Ir thermal ALD process IrCl(CO)3/1,3-cyclohexadiene on Ir(111), doses: 10 Pa for 2 s then 100 Pa for 10 s, with 5 s purges, chd: 1,3-cyclohexadiene
functional: a mean-field microkinetic model on rev-vdW-DF2 (worse than guessing on published processes)
remark: this model missed its lab check; the model has no sink for the precursor's carbon, so any that stays limits growth; self-limited growth; may be a numerical spike
net growth per cycle of iridium at a deposition temperature of 100 °C: 0.52 atoms/nm²

thermal ALD of IrSi on Si-terminated IrSi(011) (axes b < a < c) from Ir(EtCp)(cod), then SiCl4, then H2, doses: 10 Pa for 2 s then 100 Pa for 10 s then 100 Pa for 10 s, with 5 s purges, cod: 1,5-cyclooctadiene
functional: a mean-field microkinetic model on optB88-vdW//rev-vdW-DF2 (worse than guessing on published processes)
remark: this model missed its lab check; growth from the precursor alone may be false; the model has no sink for the precursor's carbon, so any that stays limits growth; no growth of IrSi, with solid C favoured; that may be false, as this functional puts deposition too far uphill; not yet steady
net growth per cycle of iridium at a deposition temperature of 200 °C: 0.00 atoms/nm²
net growth per cycle of silicon at a deposition temperature of 200 °C: 0.00 atoms/nm²
net growth per cycle of iridium at a deposition temperature of 300 °C: 0.00 atoms/nm²
net growth per cycle of silicon at a deposition temperature of 300 °C: 0.0088 atoms/nm²
net growth per cycle of iridium at a deposition temperature of 400 °C: 0.015 atoms/nm²
net growth per cycle of silicon at a deposition temperature of 400 °C: 0.023 atoms/nm²